Calculated properties

Q: What does r²SCAN give for PtAgB (P-3m1, No. 164) (ε_[11-20] = -2%, uniaxial)?
A: The average transverse strain is 1.288 %.

Q: What does HSE give for Hg3MgS4 (R3m, No. 160) (ε_[1-100] = -1%, uniaxial)?
A: The average transverse strain is 0.356 %.

Q: What does HSE give for wurtzite beryllium monoxide (ε_[1-100] = -3.6%, uniaxial)?
A: The average transverse strain is 0.744 %.

Q: What does r²SCAN give for CuIr6Fe (P4/mmm, No. 123) (ε_[110] = -3.6%, uniaxial)?
A: The average transverse strain is 1.087 %.